With DFT (r2SCAN), we obtain for ordered SrTe0.8Se0.2 [C2/m, No. 12] (remark: doubtful) an electron band mass of 0.37 mₑ.

With LMBJ, we obtain for monoclinic hafnium dioxide (+1.5% shear strain between [010] and [001]) an electron band mass of 1.53 mₑ.

With hybrid DFT (HSE06), we obtain for KPH [P1, No. 1] (+1.5% uniaxial strain along [100]) an electron band mass of 0.50 mₑ.

Calculations on S (sulphur) [P3_221, No. 154] with DFT (LDA) (remark: doubtful: it relaxed to a cell whose proportions differ from the given one's by over 8%) yield an electron band mass of 0.47 mₑ.